Formula, Space group, System, Functional, Remark, Result
Ge, Fd-3m, "Co on Ge's site at the 90° Shockley partial, Burgers vector 1/6⟨112⟩, line along ⟨110⟩, glide plane (111), core structure: glide set, with the double-period reconstruction, one defect per 16.1 Å of line", r2SCAN, -, "nearest-neighbour distance of Co in the bulk, charge state -2 2.32 Å; Löwdin charge of Co in the bulk, charge state -2 0.74 e; Hirshfeld-projected atomic moment of cobalt in the bulk for defect charge -2 1.98 μ_B"
surface reaction SiH3OC(CH3)(CHC(CH3)(O))_ads → acac_ads + SiH3_ads on Rh(211), -, acac: acetylacetonate, harmonic transition-state theory on RPBE//rev-vdW-DF2, "the path may rise further; it probably has a faster way to split; only an estimate, as no saddle converged; further bonds break past the saddle", log10 of the reactive sticking coefficient at 300 °C -1.8
bare (110) face of molybdenum, -, "reaction GaMe3 → C3H8Ga* + H* (by C-H scission; GaMe3 = trimethylgallium) at a full inhibitor layer of butanethiol (bound by BuSH → C4H9S* + ½ H2; 5.9 per nm²), less one molecule per cell,, 1.54 nm² periodic slab, gas held at 10 Pa", transition-state theory on optB88-vdW//r2SCAN+rVV10, "not checked against measurements; assumes that the H is carried off; from a constrained structure, not a true saddle; other bonds change too; the top may be a constrained point on the way into the layer; with estimated vibrations", "log10 of the net rate per site in s⁻¹ at 150 °C, ignoring competing reactions -8.3; log10 of the net rate per site in s⁻¹ at 250 °C, ignoring competing reactions -6.7; log10 of the net rate per site in s⁻¹ at 350 °C, ignoring competing reactions -5.6"
SiO2:N on Si(001), -, "Si dangling bond (backed by three Si, a model of the Pb1 centre) near the interface, 0.6 Å from interface 2 on the Si side", HSE06, one site in one model; this method failed its lab check, effective U for charge state 0 1.00 eV
reaction Ir(cyclo[CCH2CH2CHCHCH2CH2CH])(EtCp)* → Ir(EtCp)* + cyclo[CCH2CH2CHCHCH2CH2CH]* on Ir(211), -, -, r2SCAN+rVV10//rev-vdW-DF2, "the same calculation in rev-vdW-DF2 missed its lab check; the barrier may be far too high, as the path may not begin at the reactant's lowest pose; only an estimate, as no saddle converged", forward activation barrier from the adsorbed reactant 2.50 eV
antiparallel bilayer of HfS2 on H-MoTe2 sliding from AbA BaC to AbA CbA stacking, -, "bottom-up stacking notation, uppercase anions, strained into a commensurate 1×1 cell", LDA, not checked against measurements, a-axis lattice constant 3.511 Å
magnesium-doped wurtzite ZnO (50% of cation sites), -, "(0001) thin film under -1% biaxial strain, one quasirandom Zn24Mg24O48 supercell", r2SCAN+rVV10, -, density ρ 4.349 g/cc; effective polar phonon frequency for E ⊥ c 470 cm⁻¹; effective polar phonon frequency for E ∥ c 435 cm⁻¹
monoclinic (P21/c) HfO2 with Mg on 3.12% of the cation sites and compensating vacancies on 1.56% of the O sites, -, "stress-free, one quasi-random Hf31MgO63 cell", r2SCAN+rVV10, -, effective coordination number (ECN) of Mg 5.8; mean Mg bond length 2.117 Å; effective coordination number (ECN) of Hf 6.7; mean Hf bond length 2.122 Å; effective coordination number (ECN) of O 3.4; mean O bond length 2.123 Å
reaction of WCl6 with N2H4 to form W(NH2NH)Cl5 and HCl in the gas phase, -, -, ωB97X-D3(BJ), -, length of the first reactant's tungsten–chlorine bond undergoing reaction 2.27 Å; W–Cl Mayer bond order in the first reactant (reacting bond) 1.17; Hirshfeld partial charge on the W atom of the first reactant 0.57 e; separation between the H and N atoms of the second reactant's reacting bond 1.02 Å; Mayer bond order in reactant 2 of the H–N bond involved in the reaction 0.99
a-InGaZnO4 model prepared by cooling at 270 K/ps, -, "Ga atom (with a share of the trapped electrons; neighbours O at 1.89, 1.89 and 1.95 Å; nearest metal Zn at 2.53 Å; 1.45 Å from the defect) at an O vacancy (charge 0; the missing O was bonded to 1 In, 1 Ga and 2 Zn; nearest metals Ga at 1.5 Å, Zn at 1.8 Å, In at 2.3 Å, Zn at 2.6 Å and Ga at 3.4 Å)", LAK on r2SCAN geometries, such values missed their lab check; a learned potential made the glass; the structure isn't a minimum in HSE06; includes a lasting rearrangement of the glass, quadrupole interaction constant C_Q of the ⁷¹Ga nucleus -24.6 MHz; η (EFG) 0.28
HfZrO4, Pc, "Mg on Hf's site, polar orthorhombic phase, Hf and Zr in alternate (001) planes, charge -2", r2SCAN, -, O Bader charge averaged over 3 atoms located 2.1 Å from the center of the defect -1.35 e; O Bader charge averaged over 2 atoms located 2.2 Å from the center of the defect -1.35 e; Bader charge on a single O atom at 2.3 Å from the defect centre -1.37 e; Bader charge on a single O atom at 2.5 Å from the defect centre -1.32 e; Bader charge on a single O atom at 3.2 Å from the defect centre -1.32 e; Bader charge on a single Zr atom at 3.3 Å from the defect centre 2.66 e
gaseous Cu(NH2)⁺, -, "doublet, cation of: amidocopper", ωB97X-D3(BJ), -, Cu–N interatomic distance 1.872 Å